Simulation summary

monoclinic Au2 Cd1 S2 Se2 Si1 in C2 by DD-PBE0 → calculated band gap 1.4 eV
trigonal Ga8 S3 Se5 in P3m1, (0001) plane strained biaxially by +1% by r2SCAN+D3(BJ) (remark: doubtful) → mean in-plane stress, positive in tension 0.865 GPa
BaSr2Sc2O6 in I4/mmm by DFT-HSE06 → lattice constant a 4.092 Å, lattice constant c 20.66 Å, density 4.787 g/cm³, mean distance to the nearest neighbour 2.145 Å
tetragonal B1 Co1 Cu2 Mg1 in P4/mmm by PET-OMat-S (machine-learned potential) → lowest optical phonon at the zone centre (negative if imaginary) -30.30 cm⁻¹
tetragonal Ge1 Si6 Sn1 in I-4, (100) plane strained biaxially by +1.2% by MACE-MPA-0 (machine-learned potential) → volume 23 Å³/atom
tetragonal Fe5 Mn1 Pt4 in P4/mmm by DFT (LDA) (remark: doubtful) → net magnetic moment 1.2 μB/atom
NbMoCo4 in F-43m, on the lattice of MnNbCo4 by DFT-r2SCAN → density of states within about 0.2 eV of the Fermi level 1.786 states/eV per atom
MoCrW in P-4m2 by PET-OMat-S (machine-learned potential) → bulk modulus 240 GPa
tetragonal Ni1 Rh1 Ta4 in I422 by HSE12s → calculated band gap 0.0 eV
hexagonal Ni7 Pt1 in P-6m2 by DFT-PBEsol → density 11.34 g/cm³, mean distance to the nearest neighbour 2.475 Å, lattice constant a 5.004 Å, lattice constant c 4.091 Å, mean distance from the Pt site to its 12 nearest neighbours 2.514 Å
orthorhombic Se4 Sn1 Ta2 in Imm2, (100) plane strained biaxially by +2.4% by DFT-PBEsol → density of states within about 0.2 eV of the Fermi level 0.385 states/eV per atom, energy relative to the unstrained cell 8.763 meV/atom, mean in-plane stress, positive in tension 2.470 GPa
monoclinic Cd2 Hg1 Te4 Zn1 in Pm by Stillinger-Weber (force field) → bulk modulus 45 GPa